| compound | space group | system | functional | substitution energy E_sub [eV] |
|---|---|---|---|---|
| Mo6GaSi | Pm-3, #200 | Al-on-Si substitution, sublattice concentration 1/4 | r²SCAN | 0.3 |
| K2NaInAs2 | C2/c, #15 | Ge-on-As substitution, sublattice concentration 1/8 | r²SCAN | 1.7 |